DFT results

| Compound | Space group | Case | Functional | Remark | Result |
|---|---|---|---|---|---|
| Co_5 on TiN(111) terminated by a complete O layer in the sites of the next N layer, with one-third of the O atoms carrying H | - | most stable isomer lying flat on the surface | r²SCAN+rVV10 | an idealized termination; the flat form isn't level | minimum Co-Co interatomic distance in the cluster 2.21 angstrom; shortest bond length to surface O 1.90 angstrom; overall charge state of the cluster from Bader charge analysis 1.20 e; ms of the cluster (Hirshfeld, net) 11.0 μB; adhesion energy of the cluster to the support, without cluster relaxation energy (positive = attractive) 4.39 eV |
| vanadium nitride VN | P-6m2, hexagonal | Mn interstitial (Mn_{i}) | r²SCAN | not checked against measurements | E_sol(Mn) vs. bulk Mn 8.16 eV |
| 2H-WS2 | - | C substitutional on S (C_{S}), spin-polarized, total moment 0 μB at charge state 0 and 1 μB at charge state -1 | HSE | such energies were too low in their lab check | vertical emission energy for radiative capture of an electron by the defect in charge state 0 0.90 eV; vertical photoionization energy for electron emission from charge state -1 1.10 eV; vertical emission energy for radiative hole capture at charge state -1 0.42 eV; Franck-Condon photoionization energy for hole release from charge 0 0.61 eV |
| the reaction Rh(MeCp)(chd)* → Rh(chd)* + (MeCp)* on Rh(211) precovered with 7.3 CO per nm² | - | 1.78 nm² cell, chd: 1,3-cyclohexadiene | optB88-vdW//rev-vdW-DF2 | the same calculation in rev-vdW-DF2 missed its lab check on clean surfaces' barriers | activation energy from the adsorbed reactant 0.95 eV; Ea,app (from the gas-phase reactant) -1.62 eV |
| vacancy-compensated Ag-doped HfO2 (monoclinic, P21/c) with 6.25% Ag on cation sites and 4.69% vacancies on O sites | - | no applied stress, one SQS realization with cell contents Hf30Ag2O61 | r²SCAN+rVV10 | - | Ag effective coordination number 3.5; mean bond distance of Ag to its bonded neighbours 2.260 angstrom; Hf effective coordination number 6.5; mean bond distance of Hf to its bonded neighbours 2.116 angstrom; O effective coordination number 3.3; mean bond distance of O to its bonded neighbours 2.119 angstrom |
| polar orthorhombic (Pca21) Hf0.5Zr0.5O2 with La on 6.25% of the cation sites and H on 3.12% of the anion sites | - | stress-free, one quasi-random Hf15Zr15La2O62H2 cell, single domain, axis 1 the long one and 3 along the polarization as counted from fluorite | HSE | not checked against measurements | piezoelectric modulus d33 -1.9 pm/V; piezoelectric modulus d31 -4.5 pm/V; piezoelectric modulus d32 -1.9 pm/V; piezoelectric modulus d15 -4.4 pm/V; piezoelectric modulus d24 5.5 pm/V; film piezoelectric modulus d33,f under substrate clamping, along c -3.65 pm/V |
| amorphous InGaZnO_x (In/Ga/Zn molar ratio 10/1/1) | - | O atom (of a hydroxyl; neighbours In at 2.15 Å (which has 5 O), In at 2.16 Å (5 O), In at 2.33 Å (6 O); H at 0.968 Å; 0.97 Å from the defect) at interstitial H (charge +1; as a hydroxyl; nearest metals In at 2.7 Å, In at 2.7 Å, In at 2.9 Å, Zn at 3.1 Å and In at 3.1 Å), 1 eV broadening, energies calibrated against the measured ZnO peak | r²SCAN with half a core hole | such values missed their lab check; a learned potential made the glass | rising-edge energy at 0.25 Mb in the O K-edge absorption spectrum 533.96 eV; O K-edge XAS centroid (528–548 eV) 540.09 eV; O K-edge XAS peak position (1st of 3 peaks) 536.1 eV; energy of the 2nd of 3 peaks in the O K-edge XANES 538.6 eV; O K-edge absorption peak energy (3rd of 3 peaks) 540.9 eV |
| wurtzite BeO | P63mc | F on O's site next to Li on Be's site, in its lowest form at each charge | DD-r²SCAN | the pair may not be bound; not checked against measurements | lowest principal value of the force dipole tensor at defect charge q = -2, Fermi level at the top of the valence band (positive when it dilates the crystal) 15.4 eV; middle eigenvalue of the elastic dipole tensor, charge state -2, EF at the valence band maximum (positive for lattice expansion) 19.2 eV; most positive principal value of the elastic dipole tensor for charge state -2, Fermi level pinned at the VBM (positive for an expansive defect) 30.5 eV |